V3TaRu2 (space group P4/mmm) / DFT-r2SCAN / ΔHf -0.26 eV atom⁻¹